Computed values

Calculations on CHCHCHC(ads) on O-precovered Ir(111) with an O areal density of 5.8 × 10^14 cm⁻² (1.03 nm² cell) with RPBE//rev-vdW-DF2 (remark: the same calculation in rev-vdW-DF2 missed its lab check on clean surfaces) yield a formation energy referenced to gas-phase CH4 and H2 of 5.68 eV and an E_ads − E_ads(clean surface), positive if weaker of 0.64 eV.

With rev-vdW-DF2, we obtain for Rh(CH2CHCHCH2)Cp adsorbed on Rh(211) precovered with 7.9 NH per nm² (1.78 nm² cell) (remark: this method missed its lab check on clean surfaces) a formation energy (against Rh(CH2CHCHCH2)Cp(g)) of -0.96 eV.

With r2SCAN, we obtain for H_i in the interfacial region of Si2N2O on Si(001) (4.5 Å into the amorphous Si2N2O from interface 2, bonded to 1 N at charge +1, bonded to 1 N at charge -1, Fermi level at the VBM of Si, against H2 molecules) (remark: one site in one model; its depth differs with its charge; not checked against measurements) a defect formation energy in charge state +1 of -1.04 eV.

With HISS, we obtain for Mo on Al's site near the interface of amorphous Al2O3 on monolayer MoS2 (2.0 Å into the amorphous Al2O3 from interface 1, at a site bonded to 4 O, Fermi level at the VBM of monolayer MoS2, against bcc Mo and fcc Al) (remark: one site in one model; not converged with the cell's size; a hybrid's energy for a metal is a doubtful reference; not checked against measurements) a defect formation energy in charge state +1 of 1.81 eV.

Calculations on a Mo vacancy (V_Mo) close to the interface between amorphous SiO2 and the underlying monolayer MoS2 (3.1 Å into the monolayer MoS2 from interface 2, at a site bonded to 6 S, Fermi level at the VBM of monolayer MoS2, against bcc Mo) with HSE06+D3(BJ) (remark: one site in one model; includes a wider rearrangement of the stack; the carrier is trapped on other atoms nearby; not converged with the cell's size; a hybrid's energy for a metal is a doubtful reference; not checked against measurements) yield a defect formation energy in charge state 0 of 7.81 eV.

With optB88-vdW//rev-vdW-DF2, we obtain for AlH(CH3) adsorbed on Al/Ni-terminated NiAl(110) precovered with 7.5 CH3 per nm² (0.94 nm² cell) (remark: the same calculation in rev-vdW-DF2 missed its lab check on clean surfaces; the layer rearranges into a lower form than its reference) a ΔE_form with Al(s) and CH4(g) as reference states of -0.34 eV and an E_ads − E_ads(clean surface), positive if weaker of 0.20 eV.

With r2SCAN, we obtain for a-InGaZnO4:O_i (at a site where it rests at charge 0 as a peroxide ion, with O bonded to Ga at 1.88 Å, Zn at 2.07 Å, and O bonded to Zn at 2.00 Å, Zn at 2.22 Å, Fermi level at the conduction band minimum, against ½O2) (remark: a learned potential made the glass; not checked against measurements, and a related check on crystals missed; one site in one model; includes a lasting rearrangement of the glass) a formation energy in charge state -2 of -1.09 eV.

With r2SCAN+rVV10//rev-vdW-DF2, we obtain for CH3CH2CH2CH adsorbed on the (10-11) facet of Ni2Al3 with Al as the terminating layer (remark: the same calculation in rev-vdW-DF2 missed its lab check) a formation energy referenced to gas-phase CH4 and H2 of 2.37 eV.

Calculations on HCOO(ads) on I-precovered Mo(321) with an I areal density of 5.4 × 10^14 cm⁻² (1.11 nm² cell) with r2SCAN+rVV10//rev-vdW-DF2 (remark: the same calculation in rev-vdW-DF2 missed its lab check on clean surfaces; the layer rearranges into a higher form than its reference, and a lower one may exist) yield a formation energy relative to H2O(g), CH4(g) and H2(g) of 0.87 eV and an E_ads − E_ads(clean surface), positive if weaker of 1.26 eV.

With optB88-vdW//rev-vdW-DF2, we obtain for SiH2CH3 adsorbed on Si-terminated IrSi(011) (axes b < a < c) precovered with 5.1 F per nm² (1.57 nm² cell) (remark: the same calculation in rev-vdW-DF2 missed its lab check on clean surfaces) a formation energy relative to CH4(g), SiH4(g) and H2(g) of -1.43 eV and an E_ads − E_ads(clean surface), positive if weaker of -0.24 eV.

Calculations on a near-interface V_P at the HfO2/InP(001) interface, In-terminated (2.0 Å into the InP from interface 2, the lower cation-terminated (001) face of InP against HfO2, at a site bonded to 4 In, Fermi level at the VBM of InP, against black P) with HSE06 (remark: one site in one model; includes a wider rearrangement of the stack; not checked against measurements) yield a defect formation energy in charge state 0 of 2.71 eV and a defect formation energy in charge state -1 of 3.90 eV.

With HISS, we obtain for O interstitial in amorphous Ga-Zn-O (Ga:Zn = 5:1) (at a site where it rests at charge 0 as a peroxide ion, with O bonded to Ga at 2.00 Å, Zn at 2.32 Å, and O bonded to Ga at 1.89 Å, Ga at 1.93 Å, Fermi level at the conduction band minimum, against ½O2) (remark: a learned potential made the glass; not checked against measurements, and a related check on crystals missed; a single hole may be bound too weakly; one site in one model) a formation energy in charge state -1 of -1.07 eV.

With r2SCAN, we obtain for interstitial Cl in amorphous In-Ga-Zn oxide (In:Ga:Zn = 2:2:1) (at a site where it rests at charge -1 as a chloride ion, with Cl bonded to In at 2.54 Å, Fermi level at the conduction band minimum, against ½Cl2) (remark: a learned potential made the glass; not checked against measurements; one site in one model; includes a lasting rearrangement of the glass) a formation energy in charge state -1 of -1.59 eV.

With RPBE//rev-vdW-DF2, we obtain for Ta((CH3)3CN)(N(CH3)2) adsorbed on Al-terminated Al3Ta(110) precovered with 17.2 Al per nm² (1.4 nm² cell) (remark: the same calculation in rev-vdW-DF2 missed its lab check on clean surfaces; the surface itself rearranges) a formation energy ΔEf with respect to solid tantalum and gaseous CH4, NH3 and H2 of 6.17 eV and an E_ads − E_ads(clean surface), positive if weaker of 0.78 eV.

Calculations on atomic O adsorbed on Al/Cu-terminated η2-CuAl(001) (axes b < c < a) with RPBE//rev-vdW-DF2 (remark: the same calculation in rev-vdW-DF2 missed its lab check) yield a formation energy referenced to gas-phase H2O and H2 of -0.94 eV.

With RPBE//rev-vdW-DF2, we obtain for CH2 adsorbed on Al/Ru-terminated RuAl(110) (remark: the same calculation in rev-vdW-DF2 missed its lab check) a formation energy referenced to gas-phase CH4 and H2 of 1.08 eV.

Calculations on atomic H adsorbed on Ru(0001) precovered with 1.9 (MeCp) per nm² (1.59 nm² cell) with r2SCAN+rVV10//rev-vdW-DF2 (remark: the same calculation in rev-vdW-DF2 missed its lab check on clean surfaces) yield a ΔE_form, H2(g) reference of -0.77 eV.

With HSE06, we obtain for oxygen vacancy (V_O) close to the interface between amorphous La2O3 and amorphous SiO2 (0.8 Å into the amorphous La2O3 from interface 2, at a site bonded to 3 La + 1 Si, Fermi level at the VBM of amorphous La2O3, against O2 molecules) (remark: one site in one model; the defect moves or rebonds away from this site; not converged with the cell's size; not checked against measurements) a defect formation energy in charge state +1 of 3.44 eV.

Calculations on atomic H adsorbed on Al/Sc-terminated Al3Sc(111) precovered with 2.5 acac per nm² (2.03 nm² cell, acac: acetylacetonate) with RPBE//rev-vdW-DF2 (remark: the same calculation in rev-vdW-DF2 missed its lab check on clean surfaces) yield a ΔE_form, H2(g) reference of -0.16 eV.

With RPBE//rev-vdW-DF2, we obtain for MoP(PF3)3 on β-Mo2N(001) with both Mo and N atoms in the terminating layer (remark: the same calculation in rev-vdW-DF2 missed its lab check; some starts fell apart, so it may be short-lived) a formation energy ΔEf with respect to solid molybdenum and gaseous HF, PH3 and H2 of -6.43 eV.

With RPBE//rev-vdW-DF2, we obtain for Rh(PF3)2 adsorbed on Si-terminated MnP-type RhSi(011) (axes b < a < c) precovered with 12.6 Si per nm² (1.58 nm² cell) (remark: the same calculation in rev-vdW-DF2 missed its lab check on clean surfaces; the search may have missed a lower arrangement of the layer) a formation energy ΔEf with respect to solid rhodium and gaseous HF, PH3 and H2 of -3.95 eV and an E_ads − E_ads(clean surface), positive if weaker of -0.04 eV.

Calculations on Ga_Si near the interface of the SiO2-capped polar faces of Al0.25Ga0.75N (2.0 Å into the amorphous SiO2 from interface 2, the N face, (000-1), of Al0.25Ga0.75N against SiO2, at a site bonded to 1 N + 3 O, Fermi level at the VBM of Al0.25Ga0.75N, against α-Ga and Si) with HISS (remark: one site in one model; a hybrid's energy for a metal is a doubtful reference; not checked against measurements) yield a defect formation energy in charge state 0 of 4.18 eV and a defect formation energy in charge state -1 of 5.91 eV.

Calculations on an N vacancy near the interface of SiO2 on Si3N4 (model 2) (1.2 Å into the amorphous Si3N4 from interface 2, at a site bonded to 3 Si, Fermi level at the VBM of amorphous Si3N4, against N2 molecules) with HISS (remark: one site in one model; the defect moves or rebonds away from this site; not checked against measurements) yield a defect formation energy in charge state +1 of 1.63 eV.

With HSE06 (relaxed in HSE06), we obtain for interstitial fluorine in amorphous indium gallium zinc oxide (In:Ga:Zn = 1:4:1) (at a site where it rests at charge -1 as a fluoride ion, with F bonded to Ga at 1.84 Å, Ga at 2.19 Å, Fermi level at the conduction band minimum, against ½F2) (remark: a learned potential made the glass; not checked against measurements; one site in one model; includes a lasting rearrangement of the glass) a formation energy in charge state -1 of -3.28 eV.

Calculations on a near-interface Ge vacancy, HfO2/SiO2 on (001) Si0.75Ge0.25 strained to the Si lattice (1.7 Å into the Si0.75Ge0.25 from interface 4, the lower (001) face of Si0.75Ge0.25 against SiO2, at a site bonded to 4 Si, Fermi level at the VBM of Si0.75Ge0.25, against Ge) with r2SCAN (remark: one site in one model; the defect moves or rebonds away from this site; not checked against measurements) yield a defect formation energy in charge state +1 of 2.25 eV and a defect formation energy in charge state -2 of 3.05 eV.

Calculations on interstitial H near the interface of amorphous HfO2 on amorphous Al2O3 (1.9 Å into the amorphous Al2O3 from interface 1, bonded to 1 O at charge +1, bonded to 2 Al at charge -1, Fermi level at the VBM of amorphous HfO2, against H2 molecules) with r2SCAN (remark: one site in one model; the H stays a proton, with its electrons on the stack's own atoms; not checked against measurements) yield a defect formation energy in charge state 0 of 1.97 eV.

With HISS, we obtain for an O vacancy in the near-interface region of SiO2 on strained Si0.5Ge0.5(001) (matched to Si) (4.2 Å into the amorphous SiO2 from interface 1, at a site bonded to 2 Si, Fermi level at the VBM of Si0.5Ge0.5, against O2 molecules) (remark: one site in one model; not checked against measurements) a defect formation energy in charge state 0 of 5.80 eV.

With HSE06, we obtain for an O vacancy defect near the interface of an amorphous SiO2 film with a β-Ga2O3(-201) substrate (3.0 Å into the β-Ga2O3 from interface 2, at a site bonded to 4 Ga, Fermi level at the VBM of β-Ga2O3, against O2 molecules) (remark: one site in one model; includes a wider rearrangement of the stack; not converged with the cell's size; not checked against measurements) a defect formation energy in charge state +2 of -1.78 eV.

With rev-vdW-DF2, we obtain for AlH(CH3) adsorbed on Al-terminated θ-CuAl2(001) precovered with 2.2 Me-amd per nm² (1.83 nm² cell, Me-amd: N,N'-dimethylacetamidinate) (remark: this method missed its lab check on clean surfaces; the layer has a lower arrangement that the search missed) a ΔE_form with Al(s) and CH4(g) as reference states of -0.17 eV.

With RPBE//rev-vdW-DF2, we obtain for SiH3* on Si-terminated tetragonal MoSi2(112) with F* preadsorbed at 16.9 nm⁻² (1.24 nm² cell) (remark: the same calculation in rev-vdW-DF2 missed its lab check on clean surfaces; the surface itself rearranges; the layer rearranges into a higher form than its reference, and a lower one may exist; the layer has a lower arrangement that the search missed; may include a further rebuilding of the surface) a formation energy referenced to gas-phase SiH4 and H2 of 1.12 eV and an E_ads − E_ads(clean surface), positive if weaker of 1.63 eV.

Calculations on In_Si near the a-SiO2/a-InGaZnO4 interface (0.2 Å into the amorphous SiO2 from interface 1, at a site bonded to 4 O, Fermi level at the VBM of amorphous InGaZnO4, against tetragonal In and Si) with HISS (remark: one site in one model; a hybrid's energy for a metal is a doubtful reference; not checked against measurements) yield a defect formation energy in charge state 0 of 6.71 eV and a defect formation energy in charge state -1 of 8.23 eV.

With rev-vdW-DF2, we obtain for Hf(CpH)(NH2)Cl adsorbed on Hf/N-terminated HfN(100) (remark: this method missed its lab check) a formation energy with Hf(s), CH4(g), HCl(g), NH3(g) and H2(g) as reference species of 0.38 eV.